First-principles data

According to rev-vdW-DF2, the band of the antisymmetric C-H stretch of CH3 bonded to C (the lower in wavenumber of 2 such; one mode per cell) at the reacting site after the step O-MoCl4* + BEt3 → O-MoEtCl3* + BEt2Cl (earlier: MoCl5 binds at O-H and loses Cl as HCl) on alpha-cristobalite SiO2 (101) surface carrying 4.9 × 10¹⁴ single silanols/cm² (cell covering 1.6 square nanometres) (remark: not checked against measurements; the product may have lower forms) has an infrared intensity I⊥ (per cell, field perpendicular to the surface plane) of 0.3 km/mol.